formula & system & method & remark & bonded O–C distance [Å] & H···acceptor distance of the hydrogen bond accepted from O [Å] & height relative to the topmost heavy atom of the surface before adsorption [Å] \\
\hline
dehydrated amorphous SiO2 with strained, exposed Si sites and 1.4 free OH/nm² & O atom (in CO2; bonded to C; accepting an H bond from O) of reacted CO2 (inserted into a surface Si-O bond), surface coverage 0.69 nm⁻² & r2SCAN+rVV10 & one small patch, and a learned potential made the glass; the surface is metastable, as it has a lower form; other products may be lower & 1.20 & 1.95 & 0.2 \\